YRhPt (space group No. 74) by optB88-vdW -> formation energy per atom -0.98 eV/atom
Cd5S2Se3 (space group No. 160) by BLYP+D3 -> formation energy per atom -0.80 eV/atom
Au2ZnSnS3Se (space group No. 1) by DFT (r2SCAN) -> formation energy per atom -0.36 eV/atom
In2Al2N3As (space group No. 25) by SevenNet-l3i5 (machine-learned potential) (remark: doubtful: it relaxed to a cell whose proportions differ from the given one's by over 8%) -> formation energy per atom -0.40 eV/atom